{"formula": "orthorhombic calcium tellurate", "sg": "#60", "xc": "r2SCANh", "static permittivity": 8.8}
{"formula": "triclinic BiMnO₅V", "sg": "#2", "xc": "r2SCAN+U, with HSE06's ε∞", "static permittivity": 16.2}
{"formula": "TlPbCuAs2S5", "sg": "P-1", "xc": "r2SCANh", "static permittivity": 21.4}
{"formula": "monoclinic N₃Na₃W", "sg": "#9", "xc": "r2SCAN", "static permittivity": 9.4}
{"formula": "ilmenite zinc tin trioxide", "xc": "r2SCANh", "static permittivity": 13.2}
{"formula": "trigonal Nb₂O₉Sr₄", "sg": "#165", "xc": "r2SCAN", "static permittivity": 14.7}
{"formula": "rhombohedral GaInMgO₄", "sg": "#160", "xc": "r2SCANh", "static permittivity": 9.1}
{"formula": "K2NiF4-type AlCaNdO₄", "sg": "#107", "xc": "HSE06", "static permittivity": 19.7, "expt.": "AlCaNdO4 (I4/mmm): static permittivity 18 (single crystal, microwave frequency)"}
{"formula": "CaWO4", "sg": "I41/a", "xc": "r2SCAN+U", "static permittivity": 10.5, "expt.": "static permittivity 10 (ceramic, microwave frequency)"}
{"formula": "monoclinic O₆V₂Zr", "sg": "#8", "xc": "r2SCAN+U, with HSE06's ε∞", "static permittivity": 28.1}
{"formula": "trigonal BiGaO₆Te", "sg": "#163", "xc": "r2SCAN", "static permittivity": 24.4}
{"formula": "monoclinic O₄S₃Y₄", "sg": "#8", "xc": "HSE06", "static permittivity": 19.1}